First-principles data

DFT-r2SCAN predicts that BeZnSi2P4 in I-42m has a crystal density of 2.99 g/cm³, a decomposition energy ΔE$_{d}$ (compound minus competing phases) of 29 meV atom⁻¹ and a cohesive energy per atom of 3.92 eV/atom.

DFT-HSE06 gives SnVO4 in Cmmm (remark: without scattering by spins) a lattice thermal conductivity along the a axis at 300 K from the Boltzmann transport equation with HSE06 of 18.56 W m⁻¹ K⁻¹, a b-axis lattice thermal conductivity at 300 K (HSE06, phonon BTE) of 13.15 W m⁻¹ K⁻¹, a c-axis lattice thermal conductivity at 300 K from the Boltzmann transport equation with HSE06 of 24.10 W m⁻¹ K⁻¹, a κ$_{L}$,avg (300 K, isotopically pure, BTE, HSE06) of 18.88 W m⁻¹ K⁻¹ and a κ$_{L}$ along the highest-κ$_{L}$ direction (BTE, HSE06, 300 K) of 24.10 W m⁻¹ K⁻¹.